DFT-r2SCAN predicts that TbCl2F in C2/c (at 600 K) has a cubic forces at classical thermal displacements percent of harmonic of 25, a four phonon percent of heat carrying phonons scattering of 15 and a tunnelling percent of conductivity of 23.
r²SCAN+rVV10 predicts that PSe in P21/c (at 300 K) has a cubic forces at classical thermal displacements percent of harmonic of 15, a four phonon percent of heat carrying phonons scattering of 15 and a tunnelling percent of conductivity of 14.